Computed values

r2SCAN gives a Ga atom (bonded to 5 O; 3.53 Å from the defect) at an O vacancy holding one H (charge -1; as H on metal; the missing O was bonded to 1 Ga and 3 Zn; nearest metals Zn at 2.0 Å, Ga at 2.0 Å, In at 2.1 Å, Zn at 2.8 Å and Ga at 2.9 Å) in a-InGaZnO4 model prepared by cooling at 3 K/ps (remark: such values missed their lab check; a learned potential made the glass; metals trap two of the electrons, and in HSE06 such forms are almost never as stable as charge +1) a C_Q(⁷¹Ga) of -19.9 MHz and a quadrupolar asymmetry of 0.33.